First-principles data

With r2SCAN+rVV10, we obtain for BaF2(111) [Fm-3m] on a GeSe(001) [Pnma] substrate a work of separation of 0.179 J/m², a shortest distance across of 2.81 Å and an interface dipole of -0.105 eV.